silicon (Fd-3m, no. 227), fluorine interstitial at the 90° Shockley partial, Burgers vector 1/6⟨112⟩, line along ⟨110⟩, glide plane (111), core structure: glide set, with the double-period reconstruction, one defect per 15.4 Å of line; r²SCAN; shortest interatomic distance to F at the core in charge state +1 1.81 Å; Löwdin atomic charge of F at the dislocation core (defect charge state +1) -0.42 e; separation between the most favourable binding site and the centre of the dislocation core in charge state +1 3.0 Å; Voronoi excess volume, before segregation, of its most favourable core site at charge +1 4.5 %